{"compound": "fluorinated monoclinic HfO2(-111), with 18.3 F per nm²", "system": "ligand transfer F* + SiCl3(CH3) → Cl* + SiFCl2(CH3), which hands Cl to a top Hf atom (originally bonded to 5 F and 3 O), 1.31 nm² cell", "method": "r²SCAN+rVV10", "remark": "the starting site has a lower form; the surface is metastable, as it has a lower form", "Bader charge of the reacting Hf atom at the transition state [e]": 2.81, "Bader charge of the reacting F atom at the transition state [e]": -0.83, "Bader charge of the reacting Si atom at the transition state [e]": 2.98, "Bader charge of the reacting Cl atom at the transition state [e]": -0.67}